{"compound": "dissociation step H2(a) → 2 H(a) over Ir(211) with a Cp ligand density of 2.2 nm⁻²", "system": "simulation cell of 1.82 nm² in the surface plane", "method": "rev-vdW-DF2", "remark": "this method missed its lab check on clean surfaces' barriers; any barrier to entering the layer is left out; the saddle is mainly another motion than the bond's breaking", "ETS relative to the gas-phase reactant [eV]": -0.02}
{"compound": "loss of one H atom from adsorbed CH3OH to the Mo(110) surface, leaving CH3O* and H*, at an oxygen precoverage of 10.7 atoms per nm²", "system": "simulation cell of 1.12 nm² in the surface plane", "method": "r2SCAN+rVV10//rev-vdW-DF2", "remark": "the same calculation in rev-vdW-DF2 missed its lab check on clean surfaces' barriers; the layer has a lower arrangement that the search missed; any barrier to entering the layer is left out", "ETS relative to the gas-phase reactant [eV]": -0.46}
{"compound": "reaction Ru(cymene)(chd)* → Ru(cyclo[C(C(CH3)2)CHCHC(CH3)CHCH])(chd)* + H* on Ru(0001) precovered with 5.0 O per nm²", "system": "1.59 nm² cell, chd: 1,3-cyclohexadiene, cymene: p-cymene", "method": "RPBE//rev-vdW-DF2", "remark": "any barrier to entering the layer is left out", "ETS relative to the gas-phase reactant [eV]": 2.22}
{"compound": "AlH(CH3)2* → AlH(CH3)* + CH3* step on an Al-terminated θ-CuAl2(001) slab carrying 2.2 co-adsorbed hfac per nm²", "system": "1.83 nm² cell, hfac: hexafluoroacetylacetonate", "method": "RPBE//rev-vdW-DF2", "remark": "counts from the reactant's rearranged layer; the search may have missed a lower arrangement of the layer", "ETS relative to the gas-phase reactant [eV]": 0.07}
{"compound": "the reaction CH3CH2OH* → CH3CH2O* + H* on Rh(111) precovered with 3.0 PF3 per nm²", "system": "1.01 nm² cell", "method": "optB88-vdW//rev-vdW-DF2", "remark": "the same calculation in rev-vdW-DF2 missed its lab check on clean surfaces' barriers; any barrier to entering the layer is left out", "ETS relative to the gas-phase reactant [eV]": -0.09}
{"compound": "the reaction SiH3CH3* → SiH2CH3* + H* on Si-terminated NbSi2(10-12) precovered with 3.9 N(CH3)2 per nm²", "system": "1.53 nm² cell", "method": "r2SCAN+rVV10//rev-vdW-DF2", "remark": "the same calculation in rev-vdW-DF2 missed its lab check on clean surfaces' barriers; the layer rearranges into a higher form than its reference, and a lower one may exist; any barrier to entering the layer is left out", "ETS relative to the gas-phase reactant [eV]": -0.12}
{"compound": "reaction AlH3(N(CH3)3)* → AlH2(N(CH3)3)* + H* on Al/Ni-terminated NiAl(110) precovered with 3.7 (Cp) per nm²", "system": "simulation cell of 1.64 nm² in the surface plane", "method": "RPBE//rev-vdW-DF2", "remark": "the layer rearranges into a higher form than its reference, and a lower one may exist", "ETS relative to the gas-phase reactant [eV]": 0.24}